First-principles data

Within hybrid DFT (HSE06), Fe5Co2Rh (I4/mmm) (remark: doubtful: it includes the strain energy of another functional's geometry) is found to have a ΔH_mix relative to Fe5Rh3 (Im-3m) and Fe5Co3 (Im-3m) of 8.480 meV per atom.